Calculated properties

Compound & Symmetry & Case & Method & Remark & Result \\
\hline
HfO2 & Pca21 & Y on Hf's site next to Y on Hf's site & PBE0 & the host may rearrange around Y_Hf–Y_Hf(+1) & (0/+) CTL above the VBM 0.89 eV \\
NiIr(001) surface & I4$_{1}$/amd, No. 141 & top layer NiIr, then NiIr & r²SCAN & - & outward displacement of the outermost Ni atoms relative to the slab centre -0.04 Å; outward displacement of the outermost Ir atoms relative to the slab centre -0.08 Å \\
PdSiTe$_{4}$ & C2/m, No. 12 & - & r2SCAN+rVV10 & - & shortest interlayer contact 3.71 Å \\
Ca$_{2}$Ti$_{3}$O$_{8}$ & C2/m, No. 12 & substitutional Al on the Ti site (AlTi), on the 2a site, fractional coordinates 0, 0, 0 & r2SCAN with HSE06 band edges & further charges may be stable & photoluminescence linewidth at 300 K for recombination of a conduction-band electron with the defect in charge state 0 0.78 eV \\
Ca$_{2}$HfZrO$_{6}$ & P2$_{1}$/c, No. 14 & substitutional F on the O site (FO), 4e site (0.35, 0.04, 0.25) & r2SCAN with HSE06 band edges & further charges may be stable & unpaired-spin count for q = +1 0.00; unpaired-spin count for q = 0 1 \\
InAl$_{2}$As$_{3}$ & Cc, No. 9 & hole self-trapping & r2SCAN+rVV10 & no self-trapped carrier was found & E$_{ST}$ 0.00 eV \\
Al$_{2}$GeSe & I-42d, No. 122 & Al vacancy (VAl), in the growth regime where the defect forms most readily & r2SCAN with HSE06 band edges & - & defect formation energy of the +1 charge state for E$_{F}$ at the valence band edge 1.58 eV; defect formation energy of the 0 charge state for E$_{F}$ at the valence band edge 2.23 eV; defect formation energy of the -1 charge state for E$_{F}$ at the valence band edge 2.97 eV; defect formation energy of the -2 charge state for E$_{F}$ at the valence band edge 4.46 eV; defect formation energy of the -3 charge state for E$_{F}$ at the valence band edge 6.34 eV \\
AcBi3S6 & P21/m & Eu on Bi's site, site 2e at 0.81 0.25 0.52, in the growth that favours it most & r2SCAN+rVV10 with HSE06 band edges & - & defect formation energy of the 0 charge state for E$_{F}$ at the valence band edge 0.34 eV; defect formation energy of the -1 charge state for E$_{F}$ at the valence band edge 1.42 eV; defect formation energy of the -2 charge state for E$_{F}$ at the valence band edge 3.65 eV \\
B3 magnesium monosulfide & - & substitutional Mn on the Mg site (MnMg) & HSE06 & - & (0/+) CTL above the VBM 0.32 eV; (0/+) CTL below the CBM 4.21 eV \\
SrCr$_{0.75}$Mo$_{0.25}$O$_{4}$ & I4$_{1}$/a, No. 88 & random solid solution & r²SCAN & - & average Mo–O nearest-neighbor distance 1.77 Å; average Cr–O nearest-neighbor distance 1.64 Å \\
InAsS$_{4}$ & I-4, No. 82 & As self-interstitial (As$_{\mathrm{i}}$), in the growth regime where the defect forms most readily & r2SCAN+rVV10 with HSE06 band edges & further charges may be stable & defect formation energy of the +3 charge state for E$_{F}$ at the valence band edge -0.93 eV; defect formation energy of the +2 charge state for E$_{F}$ at the valence band edge -0.47 eV; defect formation energy of the +1 charge state for E$_{F}$ at the valence band edge 0.53 eV; defect formation energy of the 0 charge state for E$_{F}$ at the valence band edge 1.85 eV; defect formation energy of the -1 charge state for E$_{F}$ at the valence band edge 3.53 eV \\
SrZnO2 & Pnma & (102) surface, ending in SrO over Sr, from the bulk band edges & HSE06 & - & ionization potential 4.69 eV \\
GeNF & Cmc2$_{1}$, No. 36 & - & HSE06 & - & theoretical band gap energy E$_{g}$ of the free-standing monolayer 4.92 eV \\
delta-AuSn & P6$_{3}$/mmc, No. 194 & dilute limit of Mo doping & r²SCAN & it replaces Au & solution energy E$_{sol}$ at solute saturation 1.26 eV; change in volume on solute incorporation -4.7 Å³ per solute atom; impurity moment μ$_{imp}$ 1.3 μ_B \\
Cu6Hg3As4S12 & R3 & As on Cu's site, site 9b at 0.03 0.6 0, in the growth that favours it most & r2SCAN with HSE06 band edges & further charges may be stable & defect formation energy of the +2 charge state for E$_{F}$ at the valence band edge 1.11 eV; defect formation energy of the +1 charge state for E$_{F}$ at the valence band edge 1.42 eV; defect formation energy of the 0 charge state for E$_{F}$ at the valence band edge 1.80 eV \\
MnOF$_{2}$(100) surface & P2$_{1}$/c, No. 14 & top layer a half-occupied layer of O, then a half-occupied layer of O and F & r²SCAN & - & outward displacement of the outermost O atoms relative to the slab centre 0.08 Å \\